Sb$_2$SeTe$_2$ (space group R3m), freestanding sheet, 1 monolayer by HSE06@PBE (remark: doubtful) -> ionisation energy 5.0 eV